formula & space group & system & method & remark & result \\
\hline
monoclinic hafnium oxide & - & $\mathrm{H_{i}}$–$\mathrm{O_{i}}$ pair, charge +1, on the O site with 3 Hf at 2.04 to 2.14 Å, atom: O with 1 O at 1.50 Å and 3 Hf at 2.20 to 2.21 Å, bonded to the defect's own O & r2SCAN ΔSCF & such values missed their lab check & O 1s BE shift referenced to the same crystallographic site in the pristine host 2.86 eV; O 1s XPS chemical shift vs. the mean of all oxygen sites in the defect-free crystal 2.62 eV; O 1s BE shift due to initial-state effects, relative to the same lattice site in the pristine bulk 2.80 eV; final-state term of the O 1s CLS (referenced to the equivalent site in the defect-free bulk) 0.06 eV \\
cyclo[CH$_2$CH$_2$CH$_2$CHCH]* → cyclo[CH$_2$CH$_2$CHCHCH]* + H* on Ru/Si-terminated CsCl-type RuSi(110) & - & - & harmonic transition-state theory on r2SCAN+rVV10//rev-vdW-DF2 & the same calculation in rev-vdW-DF2 missed its lab check on barriers & log10(k$_1$/s⁻¹), forward step, T = 200 °C 3.3; log10(k$_1$/s⁻¹), forward step, T = 300 °C 5.0; log10(k$_1$/s⁻¹), forward step, T = 400 °C 6.2; log10(k$_{rev}$/s⁻¹) at 300 °C, per site at unit coverages 7.8; log10 of the reactive sticking probability at 300 °C -2.9 \\
oxygen vacancy (V_O) in amorphous gallium zinc oxide with Ga:Zn = 1:5 & - & 150-atom sample no. 7, Fermi level at the conduction band minimum, against ½O2 & DD-PBE0 & a learned potential made the glass; not checked against measurements & E$_f$ at the most stable site (q = 0) 2.76 eV \\
amorphous mixed oxide of indium, gallium and zinc in the atomic proportions 4:1:1 & - & O atom (bonded to 4 In at 2.10 to 2.26 Å), defect-free, quenched sample 2 & HSE06 on r2SCAN geometries & such values missed their lab check; a learned potential made the glass & ¹⁷O QCC (C_Q) 3.12 MHz \\
gas-phase dissociative attachment (e + CHF=CF → F + CHFC⁻) & - & parent molecule: 1,2-difluorovinyl radical & CCSD(T)//ωB97X-D3(BJ) & not checked against measurements & thermochemical reaction threshold ΔE(0 K) 2.57 eV \\
silicon nitride wet-etch step in which water, aided by HF, cleaves the Si-N bond of the model cluster Si(OH)$_3$-N(SiH$_3$)$_2$ in aqueous solution & - & 3 further explicit waters, etchant at 1 mol/L, associative path & PBE0-D3(BJ)/SMD//B3LYP-D4 & this method missed its lab check; ωB97M-V's Si-N barriers are far below those from measured etch rates & largest free energy barrier at 25 °C measured from the reactants or any preceding minimum 84.8 kJ/mol; log10(k$_{Eyring}$/s⁻¹) per bond at 25 °C with 1 mol/L etchant -2.1 \\
(O$_2$)_i in amorphous In–Ga–Zn–O (In:Ga:Zn = 5:1:6) & - & at a site beside a void where it rests at charge 0 as a triplet O2 molecule, with O bonded to no metal, and O bonded to no metal, Fermi level at the conduction band minimum, against O2 gas & HISS & a learned potential made the glass; not checked against measurements, and a related check on crystals missed; without dispersion; one site in one model & formation energy of the defect in the 0 charge state 0.75 eV; formation energy of the defect in the -1 charge state -0.47 eV; formation energy of the defect in the -2 charge state -0.56 eV \\
rhodium & Fm$\bar{3}$m, cubic & free-standing 3.04 nm thick (100) film, 16 atomic layers, 300 K, current along [001] & PBEsol on rescaled r2SCAN geometries & not checked against measurements & ballistic conductance divided by width (G$_b$/W) 74.8 G₀/nm; Sharvin conductance per unit area 1.92 ×10¹⁵ S/m²; ballistic conductance per unit area normalised by its bulk value 0.801; CRTA conductivity divided by the bulk value at identical τ 0.640 \\
monocation [Sn(C$_2$H$_4$O$_2$)(OH)(H$_2$O)$_2$]⁺ in water solution & - & distorted seesaw, singlet, ligand bound by 1 carboxyl O, protonated at carboxyl O; ligand, in any protonation state: acetate & ωB97M-V/SMD//B3LYP-D4 with no outer waters & - & E(HOMO) -9.893 eV; E$_{LUMO}$ (possibly a diffuse state) 0.540 eV; continuum solvation energy -317.1 kJ/mol; dipole moment (origin at the center of mass) 9.78 D \\
the reaction PH* → H* + P* on Mo(110) & - & - & rev-vdW-DF2 & - & stretched P-H bond length in the TS geometry (bond breaking) 1.78 Å; absolute value of the transition-state imaginary frequency, frozen slab 220 cm⁻¹; net Bader charge of the adsorbate at the transition state -0.74 e; change in forward activation energy on including zero-point energy -0.08 eV \\
cleavage of the In–N bond by HCl in water for the In(OH)$_2$(H$_2$O)-NH$_2$ cluster model of InN & - & 3 further explicit waters, etchant at 1 mol/L, its parts already together, a path on which the metal first binds the new group & PBE0-D3(BJ)/SMD//B3LYP-D4 & this method missed its lab check; the metal has fewer neighbors than in many solids, so may react far more easily than its film; the metal may hold too few waters; ωB97M-V's barriers on metals are below measured ones & largest free energy barrier at 25 °C measured from the reactants or any preceding minimum 43.9 kJ/mol; log₁₀(k$_{TST}$/s⁻¹) per bond (25 °C, [preassociated etchant] = 1 M) 5.1 \\
a-Ta$_2$O$_5$ with an OH site density of 4.7 sites/nm² & - & reaction Hf(NEtMe)4 → Hf(NEtMe)3* + NEtMe* (Hf(NEtMe)4 = tetrakis(ethylmethylamido)hafnium), 1.27 nm² cell, gas at 10 Pa & transition-state theory on r2SCAN+rVV10 & this method missed its lab check on sticking probabilities; crowded by its periodic images; one patch of a glass that a learned potential made; other bonds change too; the slab has a lower form; with estimated vibrations & log10 of the pre-exponential factor for the reaction from the adsorbed state in s⁻¹ at 250 °C 13.1; log10 of the first-order rate constant for reaction of the adsorbed species, in s⁻¹, at 250 °C 6.3 \\
amorphous SiOCN with 11 at.% H (Si$_{40}$O$_{40}$N$_{18}$C$_{10}$H$_{14}$ model) & - & reaction Si-N + HCl → Si-Cl + H-N of one molecule with one Si-N bond, at one 1.75 Å bond picked for a low product, with the attacked Si bonded to 2 O and 2 N, and the leaving N to 3 Si at angles of 125° and 126° to the bond & PBE0-D3(BJ) on r2SCAN+rVV10 geometries & not checked against measurements; the glass is a bond-switching model & pre-reaction complex (PRC) formation energy from the free gas molecule and the empty glass host -0.52 eV \\
pristine copper (111) substrate & - & surface Cu atom (bonded to 9 Cu, and to S of the adsorbate; level with the adsorbate-free surface's top heavy atom; one of 2 alike) beside reacted SOCl2 (split into OS (on Cu) and 2 × Cl (on Cu)), coverage 1.14 per nm² & r2SCAN ΔSCF on r2SCAN+rVV10 geometries & other products may be lower & Cu 2p3/2 core-level binding energy (CLBE, Fermi-level reference, aligned to one measured peak) 932.85 eV; Cu 2p3/2 core-level shift with respect to the substrate line 0.04 eV; initial-state Cu 2p3/2 chemical shift referenced to the substrate signal 0.11 eV; final-state term of ΔE$_B$(Cu 2p3/2) relative to the substrate peak -0.07 eV \\
aqueous-phase oxidative attack of H$_2$O$_2$ on the Ge–Ge bond of a GeH$_2$F-GeH$_3$ cluster representing germanium & - & 3 further explicit waters, etchant at 1 mol/L, multistep oxidation & LC-ωPBE-D3(BJ)/SMD//B3LYP-D4 & this method missed its lab check; ωB97M-V's barriers for Ge and SiGe are far above those from measured etch rates & largest free energy barrier at 25 °C measured from the reactants or any preceding minimum 152.5 kJ/mol; log10(k$_{Eyring}$/s⁻¹) per bond at 25 °C with 1 mol/L etchant -13.9 \\
Si(110), H-capped at every top Si atom, with Cl in place of 4.8 H per nm² & - & removal of one surface atom as SiCl2(g), 1.25 nm² cell & rev-vdW-DF2//r2SCAN+rVV10 & not checked against measurements; an upper bound & removal energy of the most easily removed site found, with surface species providing any ligands 4.68 eV \\
a-SiO$_2$ terminated by OH at an areal density of 4.1 nm⁻² & - & band of the O-H stretch of hydrogen-bonded OH bonded to Hf and Si (one mode per cell) at the reacting site before the step O-H* + O-HfCl3* → (O)2HfCl2* + HCl (earlier: HfCl4 binds at O-H and loses Cl as HCl), 1.5 nm² cell & PBEsol & not checked against measurements; one small patch, and a learned potential made the glass; rough, from few k-points & integrated IR absorption intensity per cell, summed over both in-plane polarisations 1500 km/mol \\
monolayer SnSe (SnS type) & - & in a form with the polar displacement turned along the zigzag axis, on the polar form's lattice & r²SCAN & not checked against measurements & relative energy (polar phase set to zero) 140.39 meV per 4-atom cell \\
CuAl2 & I4/mcm & F trapped at a vacancy of Al, F next to 2 Al, including the vacancy's formation, F taken from HF with release of H2, removed Al referred to the pure element & r²SCAN & not checked against measurements & solution energy without ZPE correction 0.30 eV; ZPE-corrected solution energy 0.24 eV \\
Nb_2 cluster on 1L-MoS$_2$ & - & lowest form found, unreacted with the surface & r2SCAN+rVV10 & this method missed its lab check & island binding energy per atom with respect to well-separated adatoms (> 0 if bound) 0.90 eV; E_(N−1) + E$_1$ − E$_N$ (adsorbed clusters and isolated adatom) 1.80 eV; excess energy per atom relative to the bulk metal 3.23 eV; cohesive energy per atom of the adsorbed cluster, including its bonding to the surface, vs. free atoms (positive = bound) 3.53 eV \\
hydrogenated amorphous silicon carbonitride (SiCN:H) with 39% H (modelled as Si36N22C28H54) & - & reaction Si-C + HF → Si-F + H-C of one molecule with one Si-C bond, at one 1.87 Å bond picked for a low transition state, with the attacked Si bonded to 4 C, and the leaving C to 1 H and 3 Si at angles of 85°, 104° and 123° to the bond & transition-state theory on r2SCAN+rVV10 & not checked against measurements; the glass is a bond-switching model; no tunnelling or back reaction & pre-exponential factor including the ZPE term at 900 °C (log10 of the value in s⁻¹) 13.1 \\
amorphous mixed oxide of indium, gallium and zinc in the atomic proportions 1:1:2 & - & Zn atom (bonded to 4 O; 3.47 Å from the defect) at interstitial H (charge -1; as H on metal; nearest metals Zn at 1.7 Å, In at 2.1 Å, Zn at 2.3 Å, Ga at 2.6 Å and In at 3.2 Å) & HSE06 on r2SCAN geometries & such values missed their lab check; a learned potential made the glass; usually not the lowest form at this charge & ⁶⁷Zn quadrupolar coupling constant C_Q -17.3 MHz \\
gas-phase dissociative ionization e⁻ + GeMeF3 → GeF3⁺ + CH3 + 2 e⁻ & - & - & ωB97M-V//ωB97X-D3(BJ) & not checked against measurements & thermochemical reaction threshold ΔE(0 K) 13.77 eV \\
O-site vacancy in an amorphous InGaZnO$_4$ model cooled at 270 K/ps & - & 168-atom sample no. 4, Fermi level at the conduction band minimum, against ½O2 & r²SCAN & a learned potential made the glass; not checked against measurements; corrected for the glass's own relaxation & formation plus migration energy for long-range diffusion, from the lowest-energy site, charge state +2 3.42 eV \\